Calculated properties

compound; symmetry; functional; result; lab value
Ba₂MnO₃; C2/c; r2SCAN+U; "maximum integrated spin magnetization within an atomic sphere 3.85 Bohr magnetons; energy difference E_non-AM − E_AM between the most stable non-altermagnetic and altermagnetic orders -2.7 meV per magnetic atom"; -
Mg2Ga2Al3; C2/m; DFT-r2SCAN; "V_zz at the Mg nucleus -0.84 ×10²¹ V/m²; (V_xx − V_yy)/V_zz at the Mg site 0.26; modulus of the magnesium nuclear quadrupole coupling e²Qq/h 4.03 MHz; frequency of the uppermost Mg NQR line 1.19 MHz; V_zz at the Ga nucleus 2.38 ×10²¹ V/m²; (V_xx − V_yy)/V_zz at the Ga site 0.64"; -
Cs₂RbSnSb₂; Ibam; r2SCAN+rVV10; "V_zz at the Cs nucleus 6.78 ×10²¹ V/m²; (V_xx − V_yy)/V_zz at the Cs site 0.99; modulus of the cesium nuclear quadrupole coupling e²Qq/h 0.562 MHz; frequency of the uppermost Cs NQR line 0.108 MHz; V_zz at the Rb nucleus -5.75 ×10²¹ V/m²; (V_xx − V_yy)/V_zz at the Rb site 0.30"; -
PaBr₄; I4₁/amd; r2SCAN+rVV10; "modulus of elasticity in shear 19.3 GPa; elastic modulus 49.1 GPa; Poisson's ratio σ 0.27; density ρ 5.86 g/cc; hydrostatic bulk modulus 32.9 GPa; universal anisotropy 1.4"; density = 5.9 g/cm³ (298 K)
ZnSc₂(SeO₃)₄; Pc; r2SCAN shifted to the HSE06 gap; "refractive index n along [010] at λ = 589 nm 1.84; index of refraction at 589 nm for light polarized 17° from the c-axis 1.84; n(589 nm) at 14° from the a axis 1.88"; -
Ag₂HgSnTe₂S₂; C2; r2SCAN+rVV10; "elastic stiffness C44 19.2 GPa; elastic stiffness C55 11.8 GPa; elastic stiffness C66 19.9 GPa; elastic stiffness C15 -4.2 GPa; elastic stiffness C25 1.1 GPa; elastic stiffness C35 5.6 GPa"; -
Ba₂Pt₃SbO₁₂; R3̄m; DFT-r2SCAN; "ρλ along the worst axis 73.9 ×10⁻¹⁶ Ω m²; transport spin polarization -100 %"; -
Fr₂RbHg₂F₇; I4/mmm; DFT-r2SCAN; "conduction-band effective mass parallel to the ab plane 0.45 m0; c-axis electron effective mass 0.55 m0"; -
BaTa2O3(PO4)2; R-3m; DFT-r2SCAN; valence-band separation E_v1 − E_v2 0.00 eV; -
BaMgH₃F; Cmcm; DFT-HSE06; "theoretical smallest direct band-gap energy E_g,dir 3.21 eV; theoretical energy gap including spin-orbit interaction 2.70 eV"; -
NaSr₂ReN₄; P2₁/m; r2SCAN shifted to the HSE06 gap; "optical absorption edge at 1 μm⁻¹ (direct transitions only) 3.61 eV; theoretical onset energy in excess of the band gap E_g 0.43 eV; optical absorption edge at 10 μm⁻¹ (direct transitions only) 4.05 eV; direct contribution to the absorption coefficient at 589 nm 0.00 per μm; ideal solar cell efficiency η (thickness L = 0.5 μm, direct absorption) 0.9 %"; -
Fe2BP3O12; P63/m; r2SCAN+U; "maximum integrated spin magnetization within an atomic sphere 4.02 Bohr magnetons; avg. spin splitting (VBM − 1 eV to VBM) 0.015 eV; mean spin-splitting energy over the first 1 eV of the unoccupied bands 0.004 eV; energy difference E_non-AM − E_AM between the most stable non-altermagnetic and altermagnetic orders 1.3 meV per magnetic atom"; -
RhSn3; Cmce; DFT-r2SCAN; "average partial charge on rhodium by Bader partitioning -0.87 e; average partial charge on tin by Bader partitioning 0.29 e"; -
K₂ThBr₄Cl₂; C2/m; r2SCAN+rVV10; "m*_DOS (electrons) 20 m0; CB effective density of states at 300 K 2.2e+21 cm^-3; energy distance from the lowest conduction band to the next 0.16 eV; hole effective mass 2.1 m0; density of states effective mass of holes 4.4 m0; effective density of states for holes at T = 300 K 2.3e+20 cm^-3"; -
Mg₃Pt₄Ga₄; Immm; DFT-r2SCAN; ρλ along the worst axis 16.5 ×10⁻¹⁶ Ω m²; -
cuspidine-type Gd₄Ga₂O₉; -; DFT-r2SCAN; "elastic stiffness C11 200 GPa; elastic stiffness C12 68.1 GPa; elastic stiffness C13 78.4 GPa; elastic stiffness C22 199 GPa; elastic stiffness C23 85.8 GPa; elastic stiffness C33 194 GPa"; -
Hg₂RhV₂S₆; C2/m; r2SCAN+rVV10; "V spin moment magnitude (with SOC) 0.95 Bohr magnetons; total spin magnetization with SOC 1.67 μB per formula unit"; -
Zr5CS5; C2/m; DFT-r2SCAN; "Zr 4d contribution to N(E_F) in states per eV per Zr atom 0.50; C 2p contribution to N(E_F) in states per eV per C atom 0.047; S 3p contribution to N(E_F) in states per eV per S atom 0.070"; -
Y₂PdCu₃Al₄; P4̄m2; DFT-r2SCAN; atomic volume 17.4 Å³/atom; -
MgGaF₆; Fm3̄m; DFT-r2SCAN; "average partial charge on magnesium by Bader partitioning 1.81 e; average partial charge on gallium by Bader partitioning 2.25 e; average partial charge on fluorine by Bader partitioning -0.68 e"; -
ZnNiMnTe₃; P2₁/m; r2SCAN+rVV10; "ω_p 2.09 eV; root mean square (RMS) electron velocity on the Fermi surface 3.36 ×10⁵ m/s; figure of merit ρ_0λ 40.5 ×10⁻¹⁶ Ω m²; lowest plasma frequency ω_p 1.25 eV; largest principal value of ω_p 3.00 eV; best-axis ρλ 20.9 ×10⁻¹⁶ Ω m²"; -
Sc5Co2Bi; I4/mcm; DFT-r2SCAN; "Sc 3d contribution to N(E_F) in states per eV per Sc atom 0.44; Co 3d contribution to N(E_F) in states per eV per Co atom 0.29; Bi 6s contribution to N(E_F) in states per eV per Bi atom 0.005; Bi 6p contribution to N(E_F) in states per eV per Bi atom 0.081"; -
NaSbBr₄; C2; DFT-HSE06; "theoretical smallest direct band-gap energy E_g,dir 3.07 eV; theoretical energy gap including spin-orbit interaction 2.76 eV; theoretical E_g^dir (with SOC) 2.92 eV"; -
Y₂ScPdO; P4/mmm; DFT-r2SCAN; "V_zz at the O nucleus -1.97 ×10²¹ V/m²; (V_xx − V_yy)/V_zz at the O site 0.00; modulus of the oxygen nuclear quadrupole coupling e²Qq/h 1.22 MHz; frequency of the uppermost O NQR line 0.365 MHz"; -
Cs₃Tl₃CdBr₈; R3̄m; r2SCAN+rVV10; "average partial charge on cesium by Bader partitioning 0.84 e; average partial charge on thallium by Bader partitioning 0.68 e; average partial charge on cadmium by Bader partitioning 1.11 e; average partial charge on bromine by Bader partitioning -0.71 e"; -
Pd2Au3Sn2; C2/m; DFT-r2SCAN; "average partial charge on palladium by Bader partitioning -0.36 e; average partial charge on gold by Bader partitioning -0.26 e; average partial charge on tin by Bader partitioning 0.75 e"; -
Bi₆O₇Cl₃F; Pnma; DFT-HSE06; theoretical E_gap 3.92 eV; -
Zn₃CoAl₈O₁₆; P4̄m2; r2SCAN+U; "⟨V_Bader⟩(Zn) 10.1 Å3; ⟨V_Bader⟩(Co) 10.6 Å3; ⟨V_Bader⟩(Al) 3.2 Å3; ⟨V_Bader⟩(O) 12.4 Å3"; -
Sc5MgRh4; P4/mmm; DFT-r2SCAN; "lightness in the CIE L*a*b* color space 73; redness (a*) 4; CIELAB b* 14; chroma (C*_ab) 15"; -
La₆AsP₂S₃; C2/m; r2SCAN+rVV10; "minimum La–P interatomic distance 2.96 Å; minimum La–S interatomic distance 2.98 Å; minimum La–As interatomic distance 3.00 Å"; -
La₂PtAu₃Ge₄; P4̄m2; DFT-r2SCAN; "hyperbolic spectral bandwidth Δ(ħω) 0.00 eV; mean imaginary dielectric constant ε₂ due to interband transitions at wavelengths of 800 to 2500 nm 30"; -
GdUTe₆; Amm2; r2SCAN+rVV10; atomic volume 30.5 Å³/atom; -